Calculated properties

the gas-phase reaction WCl5 → WCl4 + Cl / a collision-limit estimate on r2SCAN-D4//PBE0-D3(BJ) with Lindemann falloff (remark: not checked against measurements; spin-orbit coupling is treated only roughly) / log k upper limit (base 10, k in s⁻¹) at 300 °C and 100 Pa N₂ -8.8
glassy InGaZnO₄, In atom (neighbours O at 2.10, 2.11, 2.15, 2.20 and 2.27 Å; nearest metal Zn at 3.03 Å; 4.53 Å from the defect) at an O vacancy (charge +1; the missing O was bonded to 2 Ga and 1 Zn; nearest metals Ga at 1.7 Å, Zn at 1.9 Å, In at 2.8 Å, Ga at 2.8 Å and In at 3.4 Å) / HSE06 on r2SCAN geometries (remark: a learned potential made the glass; this form is never the stable one in HSE06) / l = 0 component of the spin population in the atom's PAW augmentation sphere 0.004 electrons / on-site p spin magnetisation within the PAW radius 0.002 electrons / atomic d spin population ρ_d within the PAW radius 0.001 electrons
orthorhombic CuSe₂, crystal structure from r2SCAN, cell edges c, a, b in order of increasing length / r2SCAN + SOC + Boltzmann transport with a constant mean free path (remark: the same calculation in r2SCAN missed its lab check) / apparent carrier conc. n_Hall at 295 K (from magnitude of avg. R_H) 3.13 ×10²² cm⁻³ / Hall mobility at 295 K normalized to a 1 nm mean free path 1.45 cm²/(V s)
Au₂Lu₅Te₂ (space group Cmce), r2SCAN-optimized geometry with lattice parameters b < c < a / HSE06 (remark: without dispersion, so weakly bound layers or chains may lie too far apart) / specific Sharvin conductance, (001) plane 0.245 ×10¹⁵ S/m² / specific Sharvin conductance, (100) plane 0.101 ×10¹⁵ S/m² / specific Sharvin conductance, (010) plane 0.216 ×10¹⁵ S/m² / specific Sharvin conductance, (110) plane 0.199 ×10¹⁵ S/m² / specific Sharvin conductance, (101) plane 0.224 ×10¹⁵ S/m² / specific Sharvin conductance, (011) plane 0.221 ×10¹⁵ S/m²
reaction Al(CH2CHCH2)(N(CH3)2)* → Al(N(CH3)2)* + CH2CHCH2* on Al/Ni-terminated NiAl(110) / rev-vdW-DF2 (remark: this method missed its lab check) / activation energy from the adsorbed reactant 0.91 eV
V_C near the 4H-SiC/SiO₂ interface, SiO₂ on both polar faces, z = 0.6 Å on the 4H-SiC side of interface 2 (C-face (0001̄) 4H-SiC against SiO₂), bonded to 4 Si atoms / HSE06 (remark: one site in one model; the defect moves or rebonds away from this site; this method missed its lab check) / +2/+1 CTL referenced to the 4H-SiC VBM 1.42 eV / thermodynamic charge-transition level ε(+2/+1) below the conduction-band minimum of 4H-SiC 1.72 eV / Fermi level above the amorphous SiO₂ VBM at which charge states +2 and +1 have equal formation energy 3.77 eV / trap depth below the conduction band of amorphous SiO₂, +2/+1 transition 3.70 eV / +1/0 CTL referenced to the 4H-SiC VBM 1.91 eV / thermodynamic charge-transition level ε(+1/0) below the conduction-band minimum of 4H-SiC 1.22 eV
bare NiSi(010), in the setting Pnma, whose b is the shortest axis, S atom (in F3S; bonded to 3 F, and to Ni of the surface) of reacted SF6 (split into F3S (on Ni) and 3 × F (on Si)), coverage 0.89 per nm² / r2SCAN ΔSCF on r2SCAN+rVV10 geometries (remark: its lab check passed, but had no case like this; the thin slab distorts; the surface is metastable, as it has a lower form; other products may be lower) / S 2p3/2 BE (vs. E_F, one-point calibration to experiment) 167.55 eV
wurtzite AlN with Mg on 25% of the cation sites and Hf on 25% of the cation sites, with the dopants confined to every second basal plane, stress-free, Al24Mg12Hf12N48 cell / PBEsol (remark: not checked against measurements) / a 3.300 Å / cell length c 5.134 Å
glassy In₂O₃, O atom (bonded to 4 In; 3.42 Å from the defect) at interstitial H (charge -1; as a hydroxyl; nearest metals In at 2.6 Å, In at 2.7 Å, In at 3.0 Å, In at 3.2 Å and In at 3.2 Å) / r2SCAN (remark: such values missed their lab check; a learned potential made the glass; it may ionize in a larger cell; metals trap two of the electrons, and in HSE06 such forms are almost never as stable as charge +1; includes a lasting rearrangement of the glass) / ¹⁷O quadrupolar coupling constant C_Q 1.94 MHz / η_Q 0.76
reaction Ta(Cp)* → Ta(cyclo[CCHCHCHCH])* + H* on Al-terminated Al3Ta(110) / r2SCAN+rVV10//rev-vdW-DF2 (remark: this method puts whole depositions too far uphill) / energy change of the surface reaction, each species adsorbed on its own 0.97 eV
gaseous C2HF, name: fluoroacetylene / r2SCAN-D4//ωB97X-D3(BJ) (remark: not checked against measurements; the ion is at best metastable) / vertical photodetachment energy of the anion 1.47 eV
aqueous-phase scission of the indium–phosphorus bond in In(OH)₂(H₂O)-PH₂ (a molecular model for InP) by HF, no further explicit waters, etchant at 1 mol/L, an alternative to the lowest path found, a path on which the metal first binds the new group / ωB97M-V/C-PCM//B3LYP-D4 (remark: this method missed its lab check; the metal has fewer neighbors than in many solids, so may react far more easily than its film; the metal may hold too few waters; ωB97M-V's barriers on metals are below measured ones) / Gibbs energy of activation at 25 °C taken as the largest increase from the reactants or any preceding minimum 107.6 kJ/mol
polar orthorhombic (Pca21) Hf0.5Zr0.5O2 with La on 12.5% of the cation sites, Ce on 6.25% of the cation sites and compensating vacancies on 3.12% of the O sites, stress-free, one quasi-random Hf13Zr13La4Ce2O62 cell / r2SCAN+rVV10 (remark: the polar phase is strongly distorted) / effective number of nearest neighbors of Ce 7.4 / mean bond length around Ce 2.324 Å / effective number of nearest neighbors of O 3.3 / mean bond length around O 2.162 Å
indium zinc oxide (amorphous, 1 In per 3 Zn), 18 In atoms, sample 3, generated by quenching, no defect introduced / HSE06 on r2SCAN geometries (remark: such values missed their lab check, which had only other elements; a learned potential made the glass) / average magnitude of the ¹¹⁵In quadrupole coupling constant C_Q over all In atoms 194 MHz / mean absolute value of C_Q (e²qQ/h) for ¹¹⁵In in the 10 InO5 polyhedra 191 MHz / mean absolute value of C_Q (e²qQ/h) for ¹¹⁵In in the 8 InO6 polyhedra 199 MHz
zinc-blende GeSi (space group F-43m), Be on Ge's site, ordered model, charge -2, no free-carrier scattering, 1e20 defects/cm³ / PBEsol (partly with r2SCAN force constants) + T-matrix and Boltzmann transport (remark: the same calculation in r2SCAN missed its lab check on dopants that give free carriers; from a small supercell, whose images affect the defect strongly; the real, disordered material conducts heat much less well) / relative decrease in lattice thermal conductivity κ_L at 300 K 36 % / extra thermal resistivity at T = 300 K 5.3 m K/kW
surface reaction SiCl₂* → SiCl* + Cl* on the Ni-terminated δ-Ni₂Si(100) surface (axes b < a < c) / rev-vdW-DF2 (remark: this method missed its lab check) / activation energy from the adsorbed reactant 0.10 eV / E_TS relative to the gas-phase reactant -2.60 eV
aqueous cleavage of the Si-O bond of Si(OH)2-O in the ring Si(OH)2O(SiH2O) (a cluster model of strained SiO2) by F⁻, extra explicit waters: 3, etchant: 1 M, mechanism: associative / ωB97M-V/SMD//B3LYP-D4 (remark: this method missed its lab check) / gas-phase electronic energy component of the Gibbs free energy of activation at 25 °C -124.0 kJ/mol / solvation part of ΔG_act (continuum model, T = 25 °C) 74.5 kJ/mol / contribution of the zero-point energy change to the free energy of activation at 25 °C 13.7 kJ/mol / thermal contribution to the activation enthalpy (excluding zero-point energy) at 25 °C -4.8 kJ/mol / activation entropy term −TΔS‡ at 25 °C 63.9 kJ/mol
amorphous In-Ga-Zn oxide (In:Ga:Zn = 3:1:2), O atom (bonded to 2 In and 2 Zn; 3.64 Å from the defect) at an O vacancy holding one H (charge +1; as H on metal; the missing O was bonded to 2 In, 1 Ga and 1 Zn; nearest metals Zn at 1.8 Å, In at 2.0 Å, In at 2.1 Å, Ga at 2.8 Å and Ga at 3.5 Å) / r2SCAN (remark: such values missed their lab check; a learned potential made the glass) / ¹⁷O quadrupolar coupling constant C_Q 2.50 MHz / η_Q 0.85
Co at the coincidence interface of Ir(111) with Ti-terminated TiN(111), one solute atom per 1.02 nm², matched at 16:13 surface cells, rotated by 13.9°, TiN strained by 0.8% and 0.8% / RPBE (remark: the same calculation in r2SCAN missed its lab check; an idealized interface, with no sites tried inside the TiN; the conductor would break within itself first) / solute-induced change in the work of separation per solute atom in the Rice-Wang model, solute on the TiN side after fracture (negative = embrittling) 0.50 eV
aqueous conversion of [Sn(OH)(H2O)3]⁺ (distorted seesaw, singlet) to [Sn(OH)(H2O)4]⁺ (square pyramidal, singlet), balanced with H2O(l) / r2SCAN-D4/SMD//B3LYP-D4 with no outer waters (remark: not checked against measurements) / ΔG⦵ at 25 °C 9.1 kJ/mol
Ta((CH3)3CN)(N(CH3)2)3 adsorbed on N-terminated ε-TaN(10-11) / rev-vdW-DF2 (remark: this method missed its lab check; some starts fell apart, so it may be short-lived) / adsorption energy ΔE_ads (exothermic negative) -4.03 eV / formation energy ΔE_f with respect to solid tantalum and gaseous CH₄, NH₃ and H₂ 3.73 eV
TiN (space group Fm-3m), slip by 1/6[-1-12] on (111) / LDA on r2SCAN geometries (remark: not checked against measurements) / γ_us (normal relaxation only) 1778 mJ/m² / GSFE at full slip (normal relaxation only) 1096 mJ/m²
MgO (space group Fm-3m), Gd on Mg's site / DD-RSH-CAM (remark: this method missed its lab check on levels) / E_ZPL (hole capture, initial charge 0) 8.30 eV / relaxation energy for hole capture in charge state 0 1.21 eV / average phonon energy ⟨ħω⟩ for hole trapping at a defect of charge 0 83 meV / Huang–Rhys factor S (lower bound, hole capture, q = 0) 14.5 / classical barrier for nonradiative hole capture in charge state 0 10.39 eV / peak photon energy emitted if hole capture by the 0 charge state is radiative 7.09 eV
amorphous Al2SiO5, reaction Si-O + HF → Si-F + H-O of one molecule with one Si-O bond, lowest found in a search over such bonds / rev-vdW-DF2 on r2SCAN+rVV10 geometries (remark: the same calculation in r2SCAN+rVV10 missed its lab check on reaction energies; a learned potential made the glass; the search is unsure in glasses with a metal) / reaction energy relative to the gas-phase molecule and the pristine glass (negative = exothermic) -0.97 eV
neutral Be atom interacting with a neutral Os atom in vacuum, lowest-energy spin-unrestricted solution found / scalar-relativistic Hartree-Fock (remark: unlike r2SCAN's) / twice the total spin projection (2S_z) at 1.8 Å 4
gas-phase protolysis Ir(EtCp)(chd) + HCOOH → Ir(HCOO)(chd) + EtCpH, EtCpH: 1-ethylcyclopentadiene, chd: 1,3-cyclohexadiene / ωB97M-V//ωB97X-D3(BJ) (remark: this method missed its lab check on transition metals' reaction enthalpies) / enthalpy change of the reaction at 298 K 125.4 kJ/mol / free enthalpy of reaction Δ_rG at 100 °C and 1 bar 116.8 kJ/mol / free enthalpy of reaction Δ_rG at 200 °C and 1 bar 114.5 kJ/mol / free enthalpy of reaction Δ_rG at 300 °C and 1 bar 112.3 kJ/mol / free enthalpy of reaction Δ_rG at 400 °C and 1 bar 110.1 kJ/mol
CH₂C(O)CC(CH)O on Mo(110) / rev-vdW-DF2 (remark: this method missed its lab check) / formation energy taking CH₄(g), H₂O(g) and H₂(g) as reference states 4.12 eV
amorphous mixed oxide of indium, gallium and zinc in the atomic proportions 1:2:1, O atom (bonded to 1 In, 1 Ga and 1 Zn; 2.69 Å from the defect) at an O vacancy holding one H (charge +1; as H on metal; the missing O was bonded to 1 In, 2 Ga and 1 Zn; nearest metals Zn at 1.9 Å, In at 2.0 Å, Ga at 2.4 Å, Ga at 2.9 Å and Ga at 3.2 Å) / r2SCAN (remark: such values missed their lab check; a learned potential made the glass; includes a lasting rearrangement of the glass) / ¹⁷O quadrupolar coupling constant C_Q 4.79 MHz / η_Q 0.58
bare (110) face of tungsten, Mo(CO)6 adsorbed on a full inhibitor layer of methanesulfonic acid (bound by MeSO3H → CH3SO3* + ½ H2; 6.1 per nm²), 1.48 nm² surface unit cell, gas-phase pressure of 10 Pa / transition-state theory on optB88-vdW//r2SCAN+rVV10 (remark: not checked against measurements; with estimated vibrations) / log10 of the fractional coverage of physisorbed or chemisorbed intact molecules in equilibrium with the gas at 250 °C, not counting reactions -8.8
Si_2O≡Si dangling bond near the Si(001)/HfO₂ interface, 0.6 Å into the Si from interface 2, the lower (001) face of Si against HfO2, total charge 0, reaction: Si• + NH3 → Si-NH2 + H / r2SCAN (remark: one path at one site in one model; the bonds that change differ from those named; the released atom ends up bonded, not free; not checked against measurements) / relative energy of the transition state (zero: separated neutral dangling bond and NH₃ gas molecule) 0.21 eV / energy of the reaction-path end point relative to the neutral dangling bond and NH₃ at infinite separation -0.33 eV
bare W(110) versus amorphous HfO2 with 6.7 OH per nm², initial uptake of tetrakis(dimethylamido)hafnium after the inhibitor pyrrole (100 Pa; a full layer wherever it stays), precursor at 10 Pa / transition-state theory on rev-vdW-DF2//r2SCAN+rVV10 (no better than guessing on published processes) (remark: this method missed its lab check on sticking probabilities; first steps on ideal surfaces, not a film's selectivity; one patch of a glass that a learned potential made; this approach missed its lab check on selectivity; uptake on HfO2 is rough; uptake on W(110) is rough) / log10[uptake rate on W(110) / uptake rate on HfO₂] at 150 °C -14.1
amorphous mixed oxide of indium, gallium and zinc in the atomic proportions 1:1:4, 84 O atoms, sample 1, generated by quenching, no defect introduced / r2SCAN (remark: such values missed their lab check; a learned potential made the glass) / mean abs(C_Q) of O-17 over all sites 3.11 MHz / mean absolute ¹⁷O quadrupolar coupling constant C_Q over the 26 sites coordinated by 3 metal atoms 4.52 MHz / mean absolute ¹⁷O quadrupolar coupling constant C_Q over the 58 sites coordinated by 4 metal atoms 2.47 MHz